NH₃ adsorbate on a clean GaP(110) substrate, molecular adsorbate, areal density 0.80 nm⁻²
functional: r²SCAN+rVV10
adsorption-induced deformation energy of the surface: 0.20 eV
adsorbate deformation energy: 0.01 eV
interaction energy of the deformed adsorbate and surface: -1.68 eV
non-local dispersion part of the adsorption energy: -0.13 eV
ΔZPVE upon adsorption: 0.12 eV
maximum adsorbate vibrational wavenumber (harmonic approximation): 3538 cm^-1